{"compound": "iron hemiboride", "space_group": "I4/mcm, no. 140", "system": "palladium replacing iron (PdFe), 1/16 substitution", "method": "r2SCAN meta-GGA", "remark": "doubtful", "ΔE_sub [eV]": 0.79}
{"compound": "chalcopyrite zinc silicon diphosphide", "space_group": "I-42d, no. 122", "system": "germanium replacing silicon (GeSi), 1/8 substitution", "method": "r²SCAN+SOC", "ΔE_sub [eV]": 0.48}